Calculations on a (20-1)-oriented PtGe3O8 surface (C2/m) with r²SCAN yield a valence band maximum below the vacuum level of 7.27 eV.
Calculations on NiRhBi4 (P2_1/c) with r2SCAN+rVV10 yield a D_calc of 11.45 g/cm^3, a ΔE vs. competing phases of 17 meV per atom, an E_coh of 3.59 eV/atom and a N(EF) of 0.38 per eV per atom.
With the RPA on parting layers (on PBEsol's orbitals, with r2SCAN+rVV10's spacing and relaxation), we obtain for AlO(OH) (P21/m) an E_exf (RPA) of 77.4 meV Å⁻².
With r²SCAN, we obtain for CaYNiGa3 (Cm) a net magnetization of 0.00 μ_B/atom.
Calculations on a (110)-oriented dimolybdenum carbide surface (Pnnm) with r²SCAN yield a vacuum work function of 3.79 eV. Experiment gives Mo2C (phase not stated) a work function of 4.74 eV.
Calculations on a (110)-oriented Zr3O3N2 surface (Cmc2_1) with r²SCAN yield a specific surface energy of 1.11 J m⁻².
With r²SCAN, we obtain for Pd2AuCd (P4/mmm) a net magnetization of 0.00 μ_B/atom.
Calculations on Sn3O4F4 (P-1) with r2SCAN+rVV10 yield an E_form of -2.25 eV/atom.
Calculations on Ta2Co2GeSi (I-42d) with TASK yield a theoretical difference between the minimum direct gap and the fundamental gap with the TASK functional of 0.08 eV.
With r²SCAN, we obtain for Ca2FeIr5B2 (P4/mbm) a net magnetization of 0.38 μ_B/atom.
Calculations on Li2SiB3 (R-3m) with r²SCAN yield a D_calc of 1.67 g/cm^3, a ΔE vs. competing phases of 33 meV per atom and an E_coh of 4.62 eV/atom.
Calculations on the (0001) surface of GaSiAsSe (R3m) with r²SCAN yield a specific surface energy of 0.03 J m⁻².
Calculations on a (001)-oriented Ba3AuO4 surface (Cmmm) with r2SCAN+rVV10 yield a specific surface energy of 0.70 J m⁻².
With HSE06, we obtain for SrTa4O11 (P6_322) a theoretical smallest direct band-gap energy Eg,dir of 5.21 eV and a theoretical band gap with SOC of 4.88 eV.
Calculations on tantalum carbosulfide (P321) with r2SCAN+rVV10 yield an energy barrier for interlayer sliding of 0.15 meV Å⁻² and a sliding energy barrier (higher value if there are two interlayer gaps) of 0.22 meV Å⁻².
With r²SCAN, we obtain for NaSiB3 (R-3m) a mean surface energy of the equilibrium morphology of 1.67 J m⁻², a surface area fraction of the dominant form on the equilibrium crystal shape of 31 %, a flatness of the Wulff construction of 1.31, a crystal elongation from the Wulff construction of 1, a degree of sphericity of the equilibrium crystal habit of 0.93 and a formation energy of a 5-nanometer particle of 0.006 eV/atom.
With HSEsol, we obtain for Mg31PoTe24S8 (Cm) a net magnetization of 0.00 μ_B/atom.
Calculations on CsKLi4Se2S (P4/nmm) with HSE06 yield a theoretical smallest direct band-gap energy Eg,dir of 3.45 eV, a theoretical band gap with SOC of 3.33 eV, a D_calc of 3.13 g/cm^3 and a ΔE vs. competing phases of 35 meV per atom.
With r²SCAN, we obtain for a (101)-oriented Ba12Zn11PdZr2S28 surface (Cm) (remark: may be polar) a specific surface energy of 0.56 J m⁻².
Calculations on V2Pt (Cmcm) with r²SCAN yield a D_calc of 11.69 g/cm^3, a ΔE vs. competing phases of 127 meV per atom, an E_coh of 5.43 eV/atom and a N(EF) of 0.62 per eV per atom.
Calculations on Zr4Mn3Fe2Ni2Ru (Amm2) with r²SCAN yield a G of 68 GPa and a Young's modulus E of 172 GPa.
Calculations on high-pressure orthorhombic tungsten dioxide with r2SCAN+U yield a compression modulus of 239 GPa.
With r²SCAN, we obtain for Ti3Ni (Pm-3n) an E_form of -0.18 eV/atom.
With r²SCAN, we obtain for GdV3O6 (P2_12_12_1) a volume of 10.9 Å^3/atom.
Calculations on BaZr6Ta2Sb4S24 (P-31m) with r²SCAN yield an E_form of -1.27 eV/atom.
With r2SCAN+U, we obtain for cobalt metasilicate (R-3) a compression modulus of 223 GPa.
With RPBE, we obtain for a (110)-oriented aluminum arsenide surface an Ead of H using RPBE of 0.80 eV, an E_ads of OH (RPBE) of -0.20 eV and an E_ads(H) − E_ads(OH) (RPBE) of 1.00 eV.
With r²SCAN, we obtain for the neutral Vac_N defect in CaZr20Nb6N27 (R-3m) a change in total cell magnetization due to one vacancy of 0.00 Bohr magnetons.
Calculations on BaNiGeO (P4/nmm) (compare: mixture) with LDA yield a DFT-LDA bandgap Eg of 0.00 eV.
Calculations on RbZr2N3 (I4/mmm) with r²SCAN yield a net magnetization of 0.00 μ_B/atom.
With r²SCAN, we obtain for a (310)-oriented Sm3Ni3Sb4 surface (I-43d) (non-spin-polarized) a specific surface energy of 1.10 J m⁻².
With r2SCAN+U, we obtain for NiAlCrO4 (Imma) a highest magnetic moment on any atom of 2.44 Bohr magnetons, a saturation magnetisation μ_0M_s of 0.17 T and an energetic preference for ferromagnetism over the lowest-lying alternative ordering of -45.5 meV per magnetic atom.